With r2SCAN with semicore states, we obtain for an O atom (bonded to 4 In at 2.09 to 2.37 Å) in a-In–Ga–Zn–O with cation ratio In:Ga:Zn = 5:1:6 (defect-free quenched configuration #7) (remark: such values missed their lab check; a learned potential made the glass) a ¹⁷O C_Q of 2.90 MHz. With HSE06 on r2SCAN geometries, we obtain for an O atom (bonded to 1 In and 2 Zn; 2.83 Å from the defect) at an O vacancy holding one H (charge -1; as H on metal; the missing O was bonded to 2 In and 1 Ga; nearest metals Ga at 1.6 Å, In at 1.6 Å, In at 2.8 Å, Ga at 3.2 Å and Zn at 3.5 Å) in a-In–Ga–Zn–O with cation ratio In:Ga:Zn = 2:1:2 (remark: such values missed their lab check; a learned potential made the glass; it may ionize in a larger cell; metals trap two of the electrons, and in HSE06 such forms are almost never as stable as charge +1) a ¹⁷O C_Q of -3.41 MHz. Calculations on an O atom (of a hydroxyl; neighbours Ga at 1.94 Å (which has 4 O), Zn at 2.04 Å (4 O), Zn at 2.10 Å (4 O); H at 0.983 Å; 0.98 Å from the defect) at interstitial H (charge -1; as a hydroxyl; nearest metals Ga at 2.3 Å, Zn at 2.4 Å, Zn at 2.6 Å, Zn at 2.7 Å and Zn at 3.0 Å) in amorphous Ga-Zn oxide (Ga:Zn = 1:2) with HSE06 on r2SCAN geometries (remark: such values missed their lab check; a learned potential made the glass; metals trap two of the electrons, and in HSE06 such forms are almost never as stable as charge +1; includes a lasting rearrangement of the glass) yield a ¹⁷O C_Q of -5.24 MHz and a ηQ of 0.44. With HSE06 on r2SCAN geometries, we obtain for an O atom (bonded to 3 In; 2.73 Å from the defect) at an O vacancy holding one H (charge -1; as H on metal; the missing O was bonded to 3 In and 1 Ga; nearest metals Ga at 1.7 Å, In at 1.9 Å, In at 2.4 Å, In at 2.5 Å and In at 3.6 Å) in amorphous In-Ga oxide (In:Ga = 3:1) (remark: such values missed their lab check; a learned potential made the glass; it may ionize in a larger cell; metals trap two of the electrons, and in HSE06 such forms are almost never as stable as charge +1) a ¹⁷O C_Q of 4.25 MHz. With LAK on r2SCAN geometries, we obtain for an O atom (bonded to 3 Ga at 1.88 to 1.99 Å) in amorphous gallium zinc oxide with an atomic Ga:Zn ratio of 2:1 (defect-free quenched configuration #6) (remark: such values missed their lab check; a learned potential made the glass) a ¹⁷O C_Q of 4.49 MHz. With HSE06 on r2SCAN geometries, we obtain for an O atom (bonded to 2 In and 2 Zn; 2.89 Å from the defect) at an O vacancy (charge +2; the missing O was bonded to 2 In and 2 Zn; nearest metals In at 2.4 Å, In at 2.7 Å, Zn at 2.7 Å, Zn at 2.7 Å and Zn at 2.7 Å) in amorphous In-Zn oxide (In:Zn = 1:1) (remark: such values missed their lab check; a learned potential made the glass; the sign means little, as η is near 1) a ¹⁷O C_Q of -2.17 MHz. Calculations on an O atom (bonded to 3 In and 1 Zn; to 3 In and 2 Zn without the defect; 3.38 Å from the defect) at interstitial H (charge -1; as a hydroxyl; nearest metals Zn at 2.5 Å, In at 2.5 Å, In at 2.7 Å, In at 2.8 Å and In at 3.0 Å) in a-In–Ga–Zn–O with cation ratio In:Ga:Zn = 4:1:1 with DFT-r2SCAN (remark: such values missed their lab check; a learned potential made the glass; metals trap two of the electrons, and in HSE06 such forms are almost never as stable as charge +1; includes a lasting rearrangement of the glass) yield a ¹⁷O C_Q of 1.99 MHz and a ηQ of 0.67. Calculations on an O atom (bonded to 1 In and 3 Zn; 1.98 Å from the defect) at an O vacancy (charge +2; the missing O was bonded to 2 In and 2 Zn; nearest metals Zn at 2.1 Å, Zn at 2.5 Å, In at 2.5 Å, Zn at 2.9 Å and In at 2.9 Å) in amorphous indium zinc oxide with an atomic In:Zn ratio of 1:3 with DFT-r2SCAN (remark: such values missed their lab check; a learned potential made the glass; includes a lasting rearrangement of the glass) yield a ¹⁷O C_Q of 2.74 MHz and a ηQ of 0.69. Calculations on an O atom (bonded to 1 In and 2 Ga at 1.85 to 2.20 Å) in a-In–Ga–Zn–O with cation ratio In:Ga:Zn = 2:1:1 (defect-free quenched configuration #8) with r2SCAN with semicore states (remark: such values missed their lab check; a learned potential made the glass) yield a ¹⁷O C_Q of 5.76 MHz. With LAK on r2SCAN geometries, we obtain for an O atom (bonded to 3 In and 1 Zn; 3.88 Å from the defect) at interstitial H (charge -1; as a hydroxyl; nearest metals Zn at 2.5 Å, Zn at 2.5 Å, Zn at 2.6 Å, Zn at 2.7 Å and In at 2.9 Å) in amorphous In-Zn oxide (In:Zn = 1:5) (remark: such values missed their lab check; a learned potential made the glass; it may ionize in a larger cell; metals trap two of the electrons, and in HSE06 such forms are almost never as stable as charge +1; includes a lasting rearrangement of the glass; the sign means little, as η is near 1) a ¹⁷O C_Q of 2.34 MHz. With DFT-r2SCAN, we obtain for an O atom (of a hydroxyl; neighbours Ga at 2.04 Å (which has 5 O), Zn at 2.19 Å (5 O), In at 2.21 Å (7 O); H at 0.974 Å; 0.97 Å from the defect) at interstitial H (charge +1; as a hydroxyl; nearest metals Zn at 2.3 Å, Ga at 2.4 Å, In at 2.6 Å, Ga at 3.0 Å and In at 3.0 Å) in a-In–Ga–Zn–O with cation ratio In:Ga:Zn = 3:2:1 (remark: such values missed their lab check; a learned potential made the glass) a ¹⁷O C_Q of -4.96 MHz and a ηQ of 0.44. Calculations on an O atom (bonded to 3 In and 1 Zn at 1.99 to 2.32 Å) in amorphous In-Zn oxide (In:Zn = 1:2) (defect-free, quenched sample 5) with r2SCAN with semicore states (remark: such values missed their lab check; a learned potential made the glass; the sign means little, as η is near 1) yield a ¹⁷O C_Q of -3.71 MHz.